Computed values

Within LMBJ, NaCu3ZrTeSeS2 [Cm, monoclinic] is found to have a reciprocal of the direction-averaged inverse hole effective mass of 0.926 m_0.

Within HSE06+D3(BJ), a Ge substitutional on In (Ge_In) (site 3 of 3) in ordered In0.75Ga0.25Se [Cm, monoclinic] (1 in every 12 substituted) is found to have a theoretical maximum gap around the Fermi energy of 0.248 eV and a theoretical energy gap between occupied and unoccupied states of 0.000 eV.

A neutral Ta interstitial (Ta_i) in TaAl [P6_3/mmc, hexagonal] (supercell of 36 atoms, under tantalum-rich conditions) was studied in hybrid DFT (HSE06) (remark: doubtful: it includes the strain energy of another functional's geometry), where its ΔEf equals 4.13 eV.

an ordered AlP0.5As0.5(100) slab [Pca2_1, orthorhombic] (slab thickness = 10.2 Å) was studied in DFT (PBEsol), where its ionization potential (IP) equals 5.56 eV.

A neutral In vacancy (site 5 of 7) in In7AlP4As4 [Pm] (32-atom cell) was studied in hybrid DFT (HSE06) (remark: doubtful: a missing or small moment may come from starting with too little spin, or none), where its theoretical energy gap between occupied and unoccupied states equals 0.000 eV.

An ultrathin sheet of CdI2-type SiS2 [P-3m1, trigonal] (2-layer slab) was studied in PET-OMat-S+D3(BJ) (machine-learned potential), where its energy of cleavage equals 0.34 J/m^2.

Y substituting for Ti in Ti3Al [P63/mmc] (1 in 18) was studied in hybrid DFT (HSE06), where its theoretical energy gap between occupied and unoccupied states equals 0.000 eV.

Within DFT (r2SCAN), a Rh4InSn6(001) slab [I-42m, tetragonal] (slab thickness = 14.5 Å) (remark: doubtful) is found to have a DOS near EF (about ±0.2 eV) of 0.357 states/eV per atom.

a TiNi2CuAl2(010) slab [Amm2, orthorhombic] (slab thickness = 6.3 Å) was studied in HISS (remark: doubtful: it includes the strain energy of another functional's geometry), where its surface formation energy equals 1.64 J/m^2.

Within r2SCAN+SOC, a neutral Rh-on-Pd antisite (Rh_Pd) (next to 6 Pd and 6 Rh) in Rh2Pd7 [P-31m, trigonal] (supercell of 27 atoms) is found to have a DOS near EF (about ±0.4 eV) of 1.676 states/eV per atom.

Within hybrid DFT (HSE06), the (100) surface of BaAg2In2 [P4/nmm] (9.5 Å film) (remark: doubtful: it includes the strain energy of another functional's geometry) is found to have a surface formation energy of 0.63 J/m^2.

a Hf2Ir(001) slab [I4/mmm, tetragonal] (slab thickness = 10.4 Å) was studied in MVS, where its theoretical band gap equals 0.00 eV.

Within hybrid DFT (HSE06), a Si substitutional on As (Si_As) in BaSbAs [P3m1, trigonal] (1 in every 9 substituted) (remark: doubtful: it includes the strain energy of another functional's geometry) is found to have a substitutional energy of 1.00 eV.

Within DFT-LDA, a neutral H interstitial (H_i) in Nb2Te [P4/nmm, tetragonal] (supercell of 24 atoms, under tellurium-rich conditions) (remark: doubtful: it includes the strain energy of another functional's geometry) is found to have a ΔEf of -0.54 eV.

Within DFT (PBEsol), an I substitutional on S (I_S) (site 2 of 3) in GeS2 [Fdd2, orthorhombic] (1 in every 24 substituted) is found to have a total magnetic moment per cell of 1 μB and a maximum local spin moment of 0.200 μB.

Within hybrid DFT (HSE06), a BiNbO4(001) slab [I4_1/a, tetragonal] (slab thickness = 8.4 Å) is found to have an average nearest-neighbor distance of 1.933 angstrom, a distance between the top and bottom atomic planes of the slab of 7.433 angstrom and a shortest interatomic distance of 1.787 angstrom.